Computed values

formula & symmetry & functional & remark & result \\
\hline
ZrMn₂ & P6₃/mmc & PBEsol+DMFT at 600 K with a fixed double counting, paramagnetic & - & DMFT spectral gap in the paramagnetic state 0.0 eV; mass renormalisation factor within DMFT 3.49; coefficient of the T-linear electronic heat capacity per formula unit in DMFT 50.5 mJ/(mol K²); largest DMFT instantaneous on-site magnetic moment (z component) 2.83 μB; long-time μ_loc (DMFT) 2.01 μB \\
Ca₂NdRuO₆ & Pc & hybrid DFT (HSE06) & 4f levels left out & calculated minimum direct band gap 2.87 eV \\
cadmium hafnate (CdHfO₃) & Pnma & hybrid DFT (HSE06) & - & calculated band-gap energy 4.06 eV \\
Bi₁₃O₂₀ & I23 & hybrid DFT (HSE06) & the magnetic order is undecided & magnetic moment per atom 0.03 μ_B/atom \\